r2SCAN+rVV10 on rev-vdW-DF2 geometries gives an ordered monolayer of the phosphonic acid C11H25O4P (R-PO(OH)2 → RPO3H* + ½ H2, R = 11-hydroxyundecyl) on bare W(110) surface (4.72 molecules per nm², 1 per cell) (remark: this kind of calculation missed its lab check; such changes were mostly too negative) a work function difference (coated minus uncoated) of -4.11 eV. r2SCAN-D4//ωB97X-D3(BJ) predicts that dissociative ionization of gas-phase BaH2 by electron impact to give BaH⁺ + H + 2e⁻ (remark: not checked against measurements) has a thermodynamic threshold (T = 0 K) of 7.14 eV. ωB97M-V//ωB97X-D3(BJ) gives gaseous GeEt3Cl (name: chlorotriethylgermane) a carbon 2p content of the orbital vacated by vertical electron removal of 54 %, a chlorine 3p content of the orbital vacated by vertical electron removal of 19 %, a germanium 4p content of the orbital vacated by vertical electron removal of 12 %, a hydrogen 1s content of the orbital vacated by vertical electron removal of 12 % and a √⟨r²⟩ of the orbital emptied upon vertical ionization of 2.2 angstrom. RPBE//rev-vdW-DF2 gives the surface reaction CH2CH* + O* ⟶ CH2C* + OH* on the Mo(110) slab (remark: not checked against measurements) a surface reaction energy ΔE, each adsorbate in its own cell of 0.90 eV. RPBE gives Ni substituting for Si at the asymmetric 104° grain boundary (2 -3 5)/(-1 0 -1) in MnP-type NiSi (lowest arrangement found, 6.33 antisite atoms per nm²) (remark: not checked against measurements; may depend on the cell's size) an average ΔE_seg per antisite with respect to substitution in bulk NiSi (negative values favor segregation) of -1.19 eV. transition-state theory on rev-vdW-DF2//r2SCAN+rVV10 gives bis(ethylcyclopentadienyl)ruthenium adsorbed on a full inhibitor layer of butyl(dimethylamino)dimethylsilane (bound by SiMe2(nBu)(NMe2) + H* → SiC6H15* + C2H7N; 2.1 per nm²), less one molecule per cell, on amorphous SiO2 with 4.1 OH/nm² (1.45 nm² cell, gas at 10 Pa) (remark: not checked against measurements; one patch of a glass that a learned potential made; the slab has a lower form; with estimated vibrations) a log10 θ_mol,eq (fractional, non-reactive) at 250 °C of -5.5. rev-vdW-DF2//r2SCAN+rVV10 predicts that SiH3(NiPr2) adsorbed on amorphous Al2O3 with 7.2 OH per nm² (coverage 0.90 per nm², intact) (remark: not checked against measurements; one small patch, and a learned potential made the glass; the surface is metastable, as it has a lower form) has an E_ads (negative for stable adsorption) of -0.86 eV. r2SCAN predicts that an O atom (bonded to 1 In and 2 Zn; 2.99 Å from the defect) at an O vacancy holding two H (charge 0; as two H on metals; the missing O was bonded to 1 Ga and 3 Zn; nearest metals Zn at 2.0 Å, Zn at 2.1 Å, Ga at 2.6 Å, Zn at 2.8 Å and Zn at 3.3 Å) in amorphous indium gallium zinc oxide with an atomic ratio of In:Ga:Zn = 1:3:6 (remark: such values missed their lab check; a learned potential made the glass) has a ¹⁷O quadrupolar coupling constant C_Q of 5.31 MHz and an asymmetry parameter η of the electric field gradient tensor of 0.29. HSE06 gives the Li interstitial in baddeleyite-type hafnia (net spin 1 μB at charge 0 and 0 μB at charge -1) (remark: one charge is never the lowest (negative U)) a trap level Et − Ev (−1/0) of 5.41 eV and a trap depth Ec − Et (−1/0) of 0.31 eV. PBE0-D3(BJ)//ωB97X-D3(BJ) predicts that the gas-phase dissociative electron attachment e⁻ + MoO2Cl(OiPr) → MoO2(OiPr) + Cl⁻ (remark: not checked against measurements) has a thermodynamic threshold (T = 0 K) of 0.78 eV. DD-RSH-CAM gives Si on Ti's site in anatase TiO2 in I41/amd (remark: this charge state isn't settled) a shortest Si–O separation, defect charge +4 of 1.62 angstrom, a Δr(Si) from the lattice site, q = +4 of 0.59 angstrom, a shortest Si–O separation, defect charge +3 of 1.63 angstrom, a Δr(Si) from the lattice site, q = +3 of 0.57 angstrom, a shortest Si–O separation, defect charge +2 of 1.64 angstrom and a Δr(Si) from the lattice site, q = +2 of 0.45 angstrom. B3LYP-D4/C-PCM predicts that Ge–Si bond cleavage in GeHF2-SiH3 (a cluster model of SiGe) by F⁻ in aqueous solution (3 further explicit waters, etchant at 1 mol/L, associative path) (remark: this method missed its lab check; B3LYP-D4 and ωB97M-V disagree, so the saddle may be misplaced; ωB97M-V's barriers for Ge and SiGe are far above those from measured etch rates) has an increase in Gibbs energy at 25 °C across the pair of points setting the barrier in ωB97M-V of 178.7 kJ mol⁻¹. ωB97M-V//ωB97X-D3(BJ) gives the gas-phase dissociation BCl2(OiPr)⁺ → BCl2 + OiPr⁺ (rearranged) (remark: not checked against measurements) a dissociation energy (T = 0 K) of 1.15 eV. ωB97M-V//ωB97X-D3(BJ) predicts that the gas-phase dissociative ionization e⁻ + RuH(PF3)3 → Ru(PF3)3 + H⁺ + 2 e⁻ (remark: not checked against measurements; a ground state's spin is unsure) has a thermodynamic threshold (T = 0 K) of 16.30 eV. ωB97M-V//ωB97X-D3(BJ) gives the gas-phase dissociation Cu(PMe3)⁻ (in loosely held pieces) → Cu⁻ + PMe3 (remark: not checked against measurements) a dissociation energy (T = 0 K) of 0.27 eV. ωB97M(2) with measured sublimation enthalpies gives the reaction Ru(C6H6)(chd)(g) + 31/2 O2(g) → Ru(s) + 12 CO2(g) + 7 H2O(g) (chd: 1,3-cyclohexadiene) (remark: the same calculation in ωB97M-V missed its lab check) a ΔH_rxn(298 K) of -67.51 eV. ωB97M-V/SMD//B3LYP-D4 predicts that the second transition state in the aqueous cleavage of the Si-C bond of Si(OH)3-CH2OH (a cluster model of a low-k film, as made or after a plasma) by F⁻ (3 further explicit waters, etchant at 1 mol/L, associative path; at this point: Si-C breaks and H transfer) has a Wiberg bond index of the Si–C bond to the leaving group of 0.17, an IAO charge on the central Si atom of 1.94 e and a charge of the departing C atom in the intrinsic atomic orbital basis of -0.58 e. r2SCAN gives interstitial hydrogen in low-density amorphous InGaZnO4 (5.53 g/cm³) (charge 0, with H bonded to Zn at 1.79 Å, In at 2.43 Å, and 2.14 Å from the nearest O) (remark: a learned potential made the glass) a Bader atomic charge of H of -0.12 e. LAK on r2SCAN geometries predicts that an O atom (bonded to 2 In and 1 Ga; 2.57 Å from the defect) at an O vacancy (charge +2; the missing O was bonded to 1 In and 2 Ga; nearest metals Ga at 2.3 Å, In at 2.3 Å, Ga at 2.8 Å, Ga at 3.2 Å and Ga at 3.2 Å) in amorphous indium gallium zinc oxide with an atomic ratio of In:Ga:Zn = 1:3:2 (remark: such values missed their lab check; a learned potential made the glass) has a ¹⁷O quadrupolar coupling constant C_Q of 6.17 MHz. transition-state theory on RPBE//r2SCAN+rVV10 predicts that the reaction AsH3(g) → AsH2* + H* (dissociative adsorption) at the two atoms of one dimer (bare Si and bare Si) on clean Si(001)-2×1, strained by −1.5% in its plane (2.29 nm² cell) (remark: r2SCAN+rVV10 missed its lab check on barriers) has a log rate (base 10, s⁻¹ per free site) with the gas at 1 Torr as the initial state, at 400 °C of 1.0, a log rate (base 10, s⁻¹ per free site) with the gas at 1 Torr as the initial state, at 600 °C of 1.4, a log rate (base 10, s⁻¹ per free site) with the gas at 1 Torr as the initial state, at 800 °C of 1.7, a log rate (base 10, s⁻¹ per free site) with the gas at 1 Torr as the initial state, at 1000 °C of 1.9, a base-10 logarithm of the rate constant (s⁻¹) at 400 °C, with the adsorbed state as the initial state of 9.0 and a base-10 logarithm of the rate constant (s⁻¹) at 600 °C, with the adsorbed state as the initial state of 9.9. HSE06 (partly with r2SCAN force constants) + T-matrix and Boltzmann transport predicts that the Fe interstitial in cubic diamond (carbon) (charge -2, no free-carrier scattering, 1e20 defects/cm³) (remark: the same calculation in r2SCAN missed its lab check on dopants that give free carriers; from a small supercell, whose images affect the defect strongly) has a κL (300 K, boundary MFP 20 nm) of 53.7 W m-1 K-1, a κL (300 K, boundary MFP 100 nm) of 116 W m-1 K-1 and a κL (300 K, boundary MFP 1000 nm) of 194 W m-1 K-1. HSE06 gives N on O's site in amorphous In-Zn oxide (In:Zn = 1:1) (at an O site originally bonded to Zn at 1.86 Å, Zn at 1.88 Å, In at 2.07 Å) (remark: a learned potential made the glass; not checked against measurements, and a related check on crystals missed; the RPA puts such levels lower in energy; one site in one model) a trap depth Ec − Et (−1/+1) of 0.48 eV. r2SCAN gives an In atom (bonded to 5 O; 3.25 Å from the defect) at interstitial H (charge +1; as a hydroxyl; nearest metals In at 2.3 Å, Zn at 2.5 Å, In at 2.6 Å, Zn at 3.0 Å and In at 3.1 Å) in amorphous indium gallium zinc oxide with an atomic ratio of In:Ga:Zn = 2:1:3 (remark: such values missed their lab check, which had only other elements; a learned potential made the glass) a ¹¹⁵In C_Q of -165 MHz and an asymmetry parameter η of the electric field gradient tensor of 0.59. B2GP-PLYP-D3(BJ)//ωB97X-D3(BJ) predicts that electron-impact cracking of CoBr(CO) gas to CoBr⁺ + CO + 2e⁻ (remark: not checked against measurements) has a thermodynamic threshold (T = 0 K) of 10.77 eV. HSE06-D3(BJ)//r2SCAN+rVV10 predicts that the reaction O-H* + HfCp2Me2 → O-Hf(C5H5)2Me* + CH4 (HfCp2Me2 = bis(cyclopentadienyl)dimethylhafnium) on amorphous Ta2O5 with 4.7 OH per nm² (1.27 nm² cell) (remark: not checked against measurements; one patch of a glass that a learned potential made; the slab has a lower form) has an E(adsorbed products) − E(separated reactants) of -3.37 eV, a reaction energy from the separated reactants to the separated products of -3.11 eV and an E_des of the gaseous product of 0.26 eV. a mean-field microkinetic model on RPBE//rev-vdW-DF2 (worse than guessing on published processes) predicts that thermal ALD of CuAl2 on Al-terminated θ-CuAl2(001) from [Cu(iPr-amd)]2, then AlI3, then H2 (doses: 10 Pa for 2 s then 100 Pa for 10 s then 100 Pa for 10 s, with 5 s purges, iPr-amd: N,N'-diisopropylacetamidinate) (remark: this model missed its lab check; the precursor already loosens a ligand as it lands; the model has no sink for the precursor's carbon, so any that stays limits growth; saturation is unsure, as dense layers rebuild the surface; no growth of CuAl2, with solid C favoured; that may be false, as this functional puts deposition too far uphill; not yet steady) has a net Al gain per ALD cycle at a substrate temperature of 100 °C of 0.00 atoms/nm², a net Cu gain per ALD cycle at a substrate temperature of 100 °C of 0.0056 atoms/nm², a net Al gain per ALD cycle at a substrate temperature of 200 °C of -0.022 atoms/nm² and a net Cu gain per ALD cycle at a substrate temperature of 200 °C of -0.011 atoms/nm². r2SCAN predicts that C at the Mo(110)/TiN(001) coincidence interface (one solute atom per 0.84 nm², matched at 12:10 surface cells, rotated by 26.2°, TiN strained by -1.9% and -4.1%) (remark: this method missed its lab check; an idealized interface, with no sites tried inside the TiN; the fracture surfaces are metastable) has a Rice-Wang change in work of separation per solute atom, solute on the TiN fracture surface (negative if embrittling) of 3.51 eV and a change in ideal work of separation per unit area on solute segregation, solute remaining on the TiN surface of 0.67 J m-2. LDA gives Zn and Zr co-doped wurtzite AlN (12.5% and 12.5% of cation sites, respectively) (stress-free, one quasi-random Al36Zn6Zr6N48 cell, uniform polarization reversal through the layered hexagonal structure) (remark: not checked against measurements) a barrier height for polarization switching of 136.5 meV per formula unit, an end-point energy difference of the switching path (final minus initial) at fixed dopant arrangement of -8.0 meV per formula unit and a ½ΔP on switching, c-axis component of 120.8 μC/cm². LAK on r2SCAN geometries predicts that an In atom (bonded to 5 O; 2.65 Å from the defect) at interstitial H (charge +1; as a hydroxyl; nearest metals In at 2.6 Å, In at 2.6 Å, In at 2.7 Å, In at 3.1 Å and In at 3.3 Å) in amorphous In2O3 (remark: such values missed their lab check, which had only other elements; a learned potential made the glass) has a ¹¹⁵In C_Q of -337 MHz. r2SCAN+rVV10//rev-vdW-DF2 gives Al(hfac)(CH3)2 adsorbed on Rh(211) (hfac: hexafluoroacetylacetonate) (remark: the same calculation in rev-vdW-DF2 missed its lab check; some starts fell apart, so it may be short-lived; the slab's lower magnetic state isn't used) an adsorption energy (negative values indicate binding) of -3.46 eV and a ΔEf (vs. Al(s), CH4(g), H2O(g), HF(g), H2(g)) of 6.50 eV. scalar-relativistic LDA gives the N–Ag pair (neutral atoms, isolated) (lowest electronic state found, relative to the separate atoms) (remark: not checked against measurements) a V(r = 1 Å) of 41.56 eV, a V(r = 1.1 Å) of 24.53 eV, a V(r = 1.2 Å) of 13.92 eV, a V(r = 1.3 Å) of 7.280 eV, a V(r = 1.4 Å) of 3.158 eV and a V(r = 1.5 Å) of 0.653 eV. r2SCAN gives the Σ31 (7-32)[11-2] symmetric tilt grain boundary in CsCl-type NiAl (remark: a lower structure may exist) a distance from the center of the largest interstitial hole to the nearest nucleus of 2.05 angstrom.